{"formula": "Sc2O3", "sg": "Pbcn, no. 60", "xc": "DFT-LDA", "remark": "doubtful: it includes the strain energy of another functional's geometry", "energy relative to the Pbca structure [meV/atom]": 9.420}
{"formula": "orthorhombic LaTaO4", "xc": "optB88-vdW", "remark": "doubtful: it includes the strain energy of another functional's geometry", "energy relative to the Pbca structure [meV/atom]": -14.20}
{"formula": "anatase-type SnO2", "sg": "I41/amd", "xc": "HSE", "remark": "doubtful: it includes the strain energy of another functional's geometry", "energy relative to the Pbca structure [meV/atom]": 11.22}